DFT results

Q: What does r²SCAN+rVV10 give for the etch step (*Si)3SiH + H2(g) → (*Si)2SiH2 + *SiH (H2 breaking the Si-Si back bond) on (111) surface of silicon with one H atop every top-layer Si atom (lateral cell area of 1.15 nm²) (remark: not checked against measurements)?
A: The E_ads before reaction (negative = bound) is -0.01 eV and the ΔE_rxn (separated reactants → product) is 0.85 eV.

Task: estimate the HSE06-D3(BJ)//r²SCAN+rVV10 result for the etch step (*O)2SiF2 + HF(g) → (*O)SiF3 + *OH (HF breaking the Si-O back bond; once the site has reacted with 1 HF) on amorphous SiO2 with a surface concentration of 1.4 free –OH sites/nm² (Si center, neighbors before reaction F (1.58 Å), F (1.58 Å), O (1.59 Å) and O (1.60 Å), scission of the 1.60 Å bond, 1.45 nm² cell) (remark: not checked against measurements; one patch of a glass that a learned potential made; one site of one small amorphous model; the surface is metastable, as it has a lower form).
Answer: adsorption energy E_ads before reaction (negative = exothermic) -0.41 eV, ΔE (separated reactants → product) -0.33 eV and reaction energy ΔE at the best site identified (product minus isolated reactants) -0.55 eV

Task: estimate the RPBE//r²SCAN+rVV10 result for the reaction SiHCl3(g) → SiHCl2* + Cl* (dissociative adsorption) at the two atoms of one dimer (bare Si and bare Si) on H-terminated Si(001)-(2×1) apart from the reaction site, with one Ge atom in the nearest equivalent top-layer site not bonded to the reaction site (2.36 nm² slab cell) (remark: not checked against measurements).
Answer: E_ads before reaction (negative = bound) 0.14 eV and reaction energy ΔE, separated reactants → product -1.51 eV